Simulation summary

antipolar o-ZrO2 (Pbca) with Sn substituted at 6.25% of the cation sites, polar-phase (111) in-plane lattice, ε∥ = +2%, this phase in its lowest-energy epitaxial orientation, single quasirandom Zr30Sn2O64 supercell; r2SCAN+rVV10 (remark: not checked against measurements); energy relative to the polar Pca21 film: 7.1 meV per formula unit